Computed values

amorphous HfO$_{2}$ with 6.7 OH per 100 Å² of surface, reaction [C4H10O3Si]H* + Hf(NMe2)4 → [C4H10O3Si]Hf(NMe2)3* + HNMe2 (Hf(NMe2)4 = tetrakis(dimethylamido)hafnium) at a full inhibitor layer of butyltrihydroxysilane (bound by Si(nBu)(OH)3 + OH* → SiC4H11O3* + H2O; 4.2 per nm²), less one molecule per cell,, 1.19 nm² slab cell, gas phase at 10 Pa by transition-state theory on r²SCAN+rVV10 (remark: not checked against measurements; one patch of a glass that a learned potential made; the reference layer relaxed to a lower form; with estimated vibrations) => log10 of the site-normalised net rate (s⁻¹) at 150 °C, parallel reactions not considered 4.0, log10 of the site-normalised net rate (s⁻¹) at 250 °C, parallel reactions not considered 2.9, log10 of the site-normalised net rate (s⁻¹) at 350 °C, parallel reactions not considered 1.7